HSE06 hybrid DFT predicts that As at a substitutional site complexed with a monovacancy in Ge (at the measured lattice, charge -2, spin 1/2, about Cs symmetry, nucleus: Ge with 4 Ge at 2.45 to 2.49 Å, 4.32 Å from the atom with the most spin, mean of 2 alike) (remark: probably depends on the cell's size; sensitive to the k-mesh; the isotropic part lacks core polarization) has an a_iso(⁷³Ge) of -9.39 MHz and a ⁷³Ge axial hyperfine parameter b (defined by A∥ = a + 2b) of -2.17 MHz.